DFT results

According to r2SCAN, a Zn atom (bonded to 4 O; 2.68 Å from the defect) at an O vacancy (charge +2; the missing O was bonded to 4 Zn; nearest metals Zn at 2.4 Å, Zn at 2.5 Å, Zn at 2.5 Å, Zn at 2.7 Å and Zn at 3.6 Å) in amorphous gallium-zinc oxide (1:5 Ga:Zn) (remark: such values missed their lab check; a learned potential made the glass) has a ⁶⁷Zn quadrupolar coupling constant C_Q of 36.5 MHz and an electric field gradient asymmetry parameter of 0.22. At the r2SCAN+rVV10 level, a freestanding (101)-oriented tetragonal HfO$_{2}$ (P42/nmc) thin film with a thickness of 5 cation layers (planes indexed in a 3.6 Å × 3.6 Å × 5.2 Å cell, 3 O → 2 N exchanges at a coverage of 1 per 45 Å² cell on each face) (remark: not checked against measurements; it may have no barrier to the lower form; only metastable; the k-mesh can miss a band edge) shows an ionization energy averaged over both surfaces of 5.83 eV, an electron affinity referenced to the mean vacuum level of the two surfaces of 2.07 eV and a calculated E$_{gap}$ (counting any surface states) of 3.8 eV. According to detailed balance with unit sticking on r2SCAN+rVV10//rev-vdW-DF2, atomic I adsorbed on Al/Ir-terminated IrAl(110) (remark: the same calculation in rev-vdW-DF2 missed its lab check on binding energies) has a base-10 logarithm of the desorption rate constant in s⁻¹ at 200 °C of -18.4, a base-10 logarithm of the desorption rate constant in s⁻¹ at 300 °C of -12.8 and a base-10 logarithm of the desorption rate constant in s⁻¹ at 400 °C of -8.8. At the LAK on r2SCAN geometries level, an O atom (bonded to 3 In; 2.83 Å from the defect) at interstitial H (charge +1; as a hydroxyl; nearest metals In at 2.6 Å, In at 2.6 Å, In at 2.6 Å, In at 3.1 Å and In at 3.5 Å) in amorphous In2O3 (remark: such values missed their lab check; a learned potential made the glass) shows a ¹⁷O quadrupolar coupling constant C_Q of 4.65 MHz. At the LAK on r2SCAN geometries level, an In atom (bonded to 5 O; to 6 O without the defect; 3.40 Å from the defect) at an O vacancy holding one H (charge -1; as H on metal; the missing O was bonded to 2 In and 1 Ga; nearest metals In at 1.4 Å, In at 1.9 Å, Ga at 2.2 Å, In at 3.4 Å and In at 3.4 Å) in amorphous indium-gallium oxide (2:1 In:Ga) (remark: such values missed their lab check, which had only other elements; a learned potential made the glass; metals trap two of the electrons, and in HSE06 such forms are almost never as stable as charge +1) shows a ¹¹⁵In NMR quadrupolar coupling parameter C_Q of -259 MHz. At the ωB97X-D3(BJ) level, the gas-phase protolysis Ir(acac)(CO)2 + HI → IrI(CO)2 + Hacac (Hacac: acetylacetone (enol), acac: acetylacetonate) shows an internuclear separation of the reacting Ir–O bond in the first reactant of 2.04 angstrom, a Mayer bond order in reactant 1 of the Ir–O bond involved in the reaction of 0.94, a q(Ir) (Hirshfeld, reactant 1) of 0.09 e, a length of the reacting H–I bond in the second reactant of 1.61 angstrom and a Mayer bond order in reactant 2 of the H–I bond involved in the reaction of 0.99. At the r2SCAN+rVV10 level, Y,Nb-codoped polar orthorhombic ZrO$_{2}$ (Pca2₁) with 3.12% Y and 3.12% Nb on the cation sites (fully relaxed, single Zr$_{30}$YNbO$_{64}$ SQS) shows a Bader charge of Y (average) of 2.25 e, a Bader charge of Zr (average) of 2.69 e, a Bader charge of Nb (average) of 2.88 e and a Bader charge of O (average) of -1.34 e. At the DD-PBE0 on r2SCAN geometries level, an Li atom dissolved interstitially in amorphous Si$_{3}$N$_{4}$ (in charge state +1, mean value across supercells) (remark: not checked against measurements; a learned potential made the glass; the guest binds to a flaw of the glass in some cells) shows a migration energy barrier to a distance of 10 Å, referenced to the lowest site of 2.16 eV. At the optB88-vdW//rev-vdW-DF2 level, the reaction Me-amd* → CH3NC(CH2)NCH3* + H* on Si-terminated CoSi2(111) (Me-amd: N,N'-dimethylacetamidinate) (remark: not checked against measurements) shows a ΔE of reaction with adsorbates at infinite separation of 0.26 eV. According to LAK + Landauer transport, the Σ37 (610)[001] symmetric tilt grain boundary in fcc Al (remark: the same calculation in r2SCAN missed its lab check) has an areal resistance of 0.277 fΩ m², a mean electron reflectivity of 28.4 % and a conductance per area from the Landauer formula of 1.024 ×10¹⁵ S/m². According to HSE06-D3(BJ)//r2SCAN+rVV10, pentakis(dimethylamido)tantalum adsorbed on a full inhibitor layer of bis(dimethylamino)dimethylsilane (bound by SiMe2(NMe2)2 + H* → SiC4H12N* + C2H7N; 2.1 per nm²), less one molecule per cell, on amorphous SiO$_{2}$ with 4.1×10¹⁴ OH/cm² (slab cell with a surface area of 1.45 nm²) (remark: not checked against measurements; one patch of a glass that a learned potential made; the reference layer relaxed to a lower form; the slab has a lower form) has a molecular ΔE$_{ads}$ (negative for binding) of -0.96 eV. According to scalar-relativistic CCSD(T), an isolated neutral Si–Pb atom pair (lowest state found, impact parameter b = 0, vs. E$_{cm}$) (remark: not checked against measurements; lacks spin-orbit coupling, which matters here) has a classical turning point at 1 eV of 1.899 angstrom, a classical turning point at 3 eV of 1.792 angstrom, a classical turning point at 10 eV of 1.596 angstrom, a classical turning point at 30 eV of 1.356 angstrom and a classical turning point at 100 eV of 1.074 angstrom. At the HSE06 ΔSCF on r2SCAN+rVV10 geometries level, a Cl atom (in Cl3Ti; bonded to Ti; accepting an H bond from O; Cl-Ti 2.34 Å) of the adsorbed product of the step O-H* + TiCl4 → O-TiCl3* + HCl on hydroxylated alpha-phase Al$_{2}$O$_{3}$ (0001) with 15.3 × 10¹⁴ bridging OH groups per cm² (0.73 nm⁻² coverage) (remark: its lab check passed, but had no case like this; the product may have lower forms) shows a Cl 2p3/2 core-level binding energy (CLBE, from the surface's pre-adsorption vacuum level, aligned to one measured peak) of 202.05 eV. According to r2SCAN+rVV10, Ti-alloyed polar Pca2₁ HfO$_{2}$ with Ti on 9.38% of cation sites (zero external stress, one Hf$_{29}$Ti$_{3}$O$_{64}$ SQS supercell, one domain, index 1 for the long axis and 3 for the polar axis, pointing along P relative to fluorite) (remark: not checked against measurements) has a piezoelectric constant e$_{33}$ of -2.06 C/m², a piezoelectric constant e$_{31}$ of -3.20 C/m², a piezoelectric constant e$_{32}$ of -2.25 C/m², a piezoelectric constant e$_{15}$ of -0.52 C/m² and a piezoelectric constant e$_{24}$ of 0.60 C/m². According to r2SCAN, an O atom (bonded to 1 In and 2 Ga; 2.83 Å from the defect) at an O vacancy holding one H (charge -1; as H on metal; the missing O was bonded to 1 In and 2 Ga; nearest metals Ga at 1.8 Å, Ga at 1.8 Å, In at 2.1 Å, Ga at 3.6 Å and Ga at 3.6 Å) in amorphous multicomponent oxide with In, Ga and Zn cations in a mole ratio of 2:3:1 (remark: not checked against measurements; a learned potential made the glass; it may ionize in a larger cell; metals trap two of the electrons, and in HSE06 such forms are almost never as stable as charge +1; without the cell's charged background, about 0.2 eV higher per unit of positive charge; with the core hole its sign may differ) has an initial-state O 1s core-level shift (CLS) from the mean O binding energy in the defect-free film of -0.48 eV and an O 1s binding energy shift in the initial-state approximation, relative to the same atom without the defect of 0.01 eV. At the r2SCAN-D4//ωB97X-D3(BJ) level, the gas-phase DEA reaction RuHF + e⁻ → RuF⁻ + H (remark: not checked against measurements; a ground state's spin is unsure) shows a 0 K thermochemical limit for the reaction of 1.41 eV. At the PBEsol on r2SCAN geometries level, the I$_{1}$ stacking fault on (0001) in hexagonal zinc sulfide (space group P6$_{3}$mc) shows an electron potential-energy step across the fault, towards the cation face of -0.008 eV. According to RPBE//rev-vdW-DF2, the reaction CH3CH(CH3)CH(CH3)CH3* → CH3CH(CH3)C(CH3)CH3* + H* on Ru(10-11) has an apparent activation barrier, referenced to the gas-phase reactant of 1.43 eV. According to r2SCAN+rVV10, the reaction C=C + H2O → C(OH)-CH of one molecule with one C=C bond in a-C:H with 36 at.% H (modeled as C$_{96}$H$_{54}$) (at one 1.35 Å bond picked for a low transition state, with the attacked C bonded to 3 C, and the double bond's other C to 3 C at angles of 109° and 115° to the bond, in the product) (remark: the glass is a bond-switching model) has a distance from the attacked C to the double bond's other C of 1.55 Å, a distance of the molecule's oxygen atom from the attacked carbon atom of 1.48 angstrom, a r(O_mol···H_transferred) of 2.05 angstrom and a distance from the double bond's other C to the transferred H of 1.10 Å. According to RPBE//r2SCAN+rVV10, the reaction H* + H* → H2(g) (recombinative desorption) at two neighbouring atoms of a step's edge (Si-H and Si-H) on step-and-terrace 4H-SiC(000$\bar{1}$) surface, H-covered, with a step height of one bilayer (lateral cell area of 2.62 nm²) (remark: not checked against measurements; a structure isn't fully relaxed; its electronic state is in doubt) has an overall reaction energy, products separated of 2.79 eV and an E$_{des}$ of the gaseous product of -0.03 eV. According to r2SCAN, a Zn atom (bonded to 4 O; 3.87 Å from the defect) at an O vacancy (charge +2; the missing O was bonded to 1 Ga and 2 Zn; nearest metals Zn at 2.4 Å, Zn at 2.6 Å, Ga at 2.8 Å, Ga at 3.4 Å and Ga at 3.4 Å) in amorphous multicomponent oxide with In, Ga and Zn cations in a mole ratio of 1:3:2 (remark: such values missed their lab check; a learned potential made the glass) has a ⁶⁷Zn quadrupolar coupling constant C_Q of 14.6 MHz and an electric field gradient asymmetry parameter of 0.50. At the PBEsol level, polar orthorhombic (Pca21) ZrO2 with Si on 6.25% of the cation sites ((001) film at -2% biaxial strain, one quasi-random Zr30Si2O64 cell, uniform polarization reversal with oxygen crossing the cation planes, through Pbcm) (remark: the same calculation in r2SCAN+rVV10 missed its lab check; real films switch at far lower fields) shows an intrinsic coercive field from the maximum slope of the switching path, forward of 19.5 MV/cm and an intrinsic E$_{c}$ from the steepest slope of the path (backward) of 14.9 MV/cm. At the r2SCAN + defect scattering theory level, interstitial Al in Ni2Al3 (space group P-3m1) (remark: not checked against measurements) shows an orientationally averaged specific residual resistivity (dilute limit) of 4.68 μΩ cm per at.%, a Δρ$_{0}$,a/c in the dilute limit of 3.71 μΩ cm per at.% and a specific residual resistivity along the c axis (dilute limit) of 6.61 μΩ cm per at.%. According to r2SCAN + Boltzmann transport with a constant mean free path, tetragonal Hf$_{3}$Te$_{2}$ (space group I4/mmm) (cell and coordinates from the r²SCAN meta-GGA) (remark: this method missed its lab check; without dispersion, so weakly bound layers or chains may lie too far apart; the bands' parts of the mean Hall coefficient nearly cancel, so unequal scattering could change even its sign; so anisotropic that a polycrystal's value can lie far from the mean) has a weak-field ordinary Hall coefficient at 295 K with the magnetic field along the a axis of 4.23 ×10⁻¹⁰ m³/C, a low-field ordinary Hall coeff. (295 K, B ∥ c, n-type negative) of -4.28 ×10⁻¹⁰ m³/C and an ordinary Hall effect (OHE) coefficient averaged over orientations at 295 K (weak field, negative for electrons) of 1.40 ×10⁻¹⁰ m³/C.